Simulation summary

Crystal & Symmetry & System & Functional & Surface energy [J/m²] \\
\hline
Zr2Ru5SiB2 & P4/mbm & (311) surface & DFT-r2SCAN & 2.68 \\
palladium boride Pd4B & #15 & (010) surface & RPBE & 1.15 \\